DFT results

With DFT-HSE06, we obtain for MgZnGaS3Cl (space group Pm) a theoretical E_g of 2.4 eV. Calculations on Ba3ScTi2O9 (space group Cmcm) with r²SCAN+U yield an atomic volume of 14 Å³ per atom. With DFT-r2SCAN, we obtain for Tl2HfO3 (space group Pnma) a theoretical E_g^dir of 1.86 eV. With DFT-r2SCAN, we obtain for H in an interstitial position (H_i) in Pb7BiTe8 (space group Fm-3m) a single-atom hydrogen binding energy in the host of -0.53 eV, a ΔV on adding one H atom of 17.3 Å3 and a net cell magnetic moment change ΔM for one added H atom of 0.00 μ_B.